DFT results

Formula & Case & Theory & Remark & Gibbs free energy difference ΔG at 25 °C of transition state 1 (Si-O formation accompanied by H transfer) with respect to the sum of the isolated reactants [kJ/mol] \\
\hline
the aqueous cleavage of the Si-H bond of SiH2F-H by OH⁻ & 3 further explicit waters, etchant at 1 mol/L, associative path & PBE0-D3(BJ)/SMD//B3LYP-D4 & this method missed its lab check; no saddle was found, so a constrained structure stands in for it; in ωB97M-V/SMD it lies below a neighboring minimum, so is no barrier from that side & 30.0 \\